Calculated properties

In-Zn-O in the amorphous phase (In:Zn at. ratio 2:1), In atom (bonded to 5 O; 3.95 Å from the defect) at interstitial H (charge -1; as H on metal; nearest metals Zn at 1.6 Å, Zn at 1.8 Å, Zn at 2.9 Å, In at 2.9 Å and In at 3.1 Å) by r2SCAN meta-GGA (remark: such values missed their lab check, which had only other elements; a learned potential made the glass; usually not the lowest form at this charge) → nuclear quadrupole interaction constant C_Q(¹¹⁵In) 437 MHz, electric-field-gradient (EFG) asymmetry η 0.20
amorphous Ga-Zn oxide (Ga:Zn = 1:5), O atom (bonded to 3 Zn; to 4 Zn without the defect; 3.32 Å from the defect) at interstitial H (charge -1; as H on metal; nearest metals Zn at 1.7 Å, Zn at 1.7 Å, Ga at 2.9 Å, Zn at 3.2 Å and Zn at 3.2 Å) by LAK on r2SCAN geometries (remark: such values missed their lab check; a learned potential made the glass; usually not the lowest form at this charge) → ¹⁷O quadrupolar coupling constant C_Q 3.91 MHz
W(110) (clean surface), Si atom (bonded to 3 Cl and Si; one of 2 alike) of intact adsorbed Si2Cl6, surface coverage 0.88 nm⁻² by PBEsol ΔSCF on r2SCAN+rVV10 geometries (remark: not checked against measurements; at best metastable, as a reacted form is lower) → Si 2p3/2 CLS (reference: Si bonded to 3 Cl and Si in Si2Cl6 gas, adsorbate-free surface WF added) -1.72 eV
Hf0.5Zr0.5O2 on SiO2/Si(001), Si atom (bonded to 3 O at 1.62 to 1.63 Å and 1 Si at 2.35 Å; 2.1 Å from the defect's centre; 0.8 Å into the amorphous SiO2 from the SiO2/Hf0.5Zr0.5O2 interface nearest the channel's lower face) at an O vacancy (charge 0; 0.8 Å into the amorphous SiO2 from the SiO2/Hf0.5Zr0.5O2 interface nearest the channel's lower face) in a stack by HSE06 ΔSCF (remark: atoms' shifts narrowly missed their lab check; one small model of the interface; atoms move off their sites; the frozen core made Si's shifts 12% too large in test molecules; includes this model's interface dipole) → ΔEB(Si 2p) referenced to the mean EB inside the Si without the defect 2.49 eV